Simulation summary

[r2SCAN meta-GGA] MgCaSr2C4O12 (space group Pm): energy of mixing from SrCaC2O6 and SrMgC2O6 in the Pmc21 structure = -9.092 meV/atom
[GGA-PBEsol] (110) rock salt CsCl surface (space group Fm-3m), 22.5 Å thin film: electron affinity = 1.29 eV
[r2SCAN+rVV10] PtTiSi2 (space group Pm), neutral vacant platinum site (Va_Pt) (next to 2 Pt, 6 Si and 2 Ti), 32-atom host supercell: density of states within about 0.4 eV of the Fermi level = 0.551 states/eV per atom
[GGA-PBEsol] (11-20) ZnHgSe2 surface (space group R3m), 10.4 Å thin film: computed smallest direct gap = 0.863 eV